{"formula": "Bi₂MgSnO₆", "sg": "P2₁/c", "xc": "DFT (r2SCAN)", "volume [Å^3/atom]": 13}
{"formula": "Ti₃Ni₂Si₄", "sg": "C2/m", "xc": "hybrid DFT (HSE06)", "calculated Eg [eV]": 0.0}
{"formula": "FePt₈Zn₂", "sg": "C2/m", "xc": "DFT (r2SCAN)", "D(EF) with spin-orbit interaction [per eV per atom]": 0.76, "binding energy per atom relative to free atoms (SOC included) [eV/atom]": 4.73}
{"formula": "BaMgCu", "sg": "I4/mmm", "xc": "DFT (r2SCAN)", "formation enthalpy [eV/atom]": 0.0}
{"formula": "C₆H₄Cl₄GaNSTe", "sg": "P1̄", "xc": "r2SCAN+rVV10 shifted to the HSE06 gap", "long-wavelength index of refraction": 2.11, "ion-clamped dielectric constant": 4.46, "refractive index at 589 nm": 2.68, "long-wavelength Δn": 0.719, "refractive-index anisotropy at 589 nm": 1.727, "direct optical absorption onset E_onset at 1 μm⁻¹ [eV]": 1.79}
{"formula": "Ho₄Ir₇Ge₆", "sg": "Im3̄m", "xc": "DFT (r2SCAN)", "reflection dip wavelength λ_dip [nm]": 400, "reflectance R(λ_dip) [%]": 47}
{"formula": "Cr₂As", "sg": "P4/nmm", "xc": "DFT (r2SCAN)", "ε″ (interband, 3 eV)": 13, "ε″ (interband, 5 eV)": 10}
{"formula": "Sr₄RhCu₃", "sg": "Pmm2", "xc": "DFT (r2SCAN)", "K0 [GPa]": 32}